Calculated properties

| formula | symmetry | system | functional | remark | surface energy γ [J m⁻²] |
|---|---|---|---|---|---|
| Ba4Ga2O7 | P21/c | (0 1 1) surface | r2SCAN | - | 0.83 |
| Sr24W8PN31 | Cm | (0 1 0) surface | r2SCAN | perhaps lowered by a distortion | 1.10 |
| Nb6I13F | Aea2 | (0 3 1) surface | r2SCAN | may be polar | 0.08 |
| Cs2PdTe2 | Immm | (130) surface | r2SCAN+rVV10 | - | 0.42 |
| BaSrCu4O4 | I-4m2 | (1 0 0) surface | r2SCAN | - | 0.66 |
| Mg2RhGa | Fm-3m | (3 1 1) surface | r2SCAN+rVV10 | - | 1.10 |
| ScIn22MoSe30S6 | Cm | (11-1) surface | r2SCAN+rVV10 | - | 0.47 |
| Hf2O2SeS | P21 | (1 1 0) surface | r2SCAN | - | 0.89 |
| Ni3Rh2 | Immm | (0 0 1) surface | r2SCAN | - | 2.24 |
| MoB2 | P63/mmc | (10-11) surface | r2SCAN | - | 2.76 |
| TaWFeCoGeSi | P1 | (0 0 1) surface, without spin polarization | r2SCAN | may be polar | 3.01 |
| GeS | P63mc | (10-10) surface | r2SCAN+rVV10 | perhaps lowered by a distortion | 0.19 |